Compound, Case, Functional, Remark, Result
Ar-doped Σ9 (114)[1-10] symmetric tilt grain boundary in bcc Mo, solute concentration at the boundary of 1 atom/0.84 nm², DFT-PBEsol, the same calculation in r2SCAN missed its lab check, segregation energy from a substitutional site in bulk Mo (negative if bound) (most stable site) -2.23 eV
Pd at the Mo(110)/TiN(111) coincidence interface with Ti-terminated TiN, "0.98 nm² of interface per solute atom, surface cell ratio 14:13, relative rotation 0.8°, residual TiN strain 0.2% / -2.7%", DFT-r2SCAN, "not checked against measurements; an idealized interface, with no sites tried inside the TiN", segregation energy from a substitutional site in bulk Mo (negative if bound) (most stable site) -0.76 eV
Sb at the coincidence interface of Mo(110) with β-Si3N4(0001), "substituting for Mo 1.1 Å from the interface plane, one solute atom per 1.05 nm², matched at 15:2 surface cells, rotated by 19.5°, Si3N4 strained by 3.6% and 1.5%", DFT-r2SCAN, "not checked against measurements; an idealized interface, with no sites tried inside the Si3N4", segregation energy from a substitutional site in bulk Mo (negative if bound) -0.31 eV
Al at the coincidence interface of Mo(110) with two sheets of graphene, "substituting on the most open Mo site, one solute atom per 1.12 nm², matched at 16:22 surface cells, rotated by 6.2°, graphene strained by -0.1% and -2.6%", r2SCAN+rVV10, "not checked against measurements; an idealized interface, with no sites tried inside the graphene", segregation energy from a substitutional site in bulk Mo (negative if bound) -0.69 eV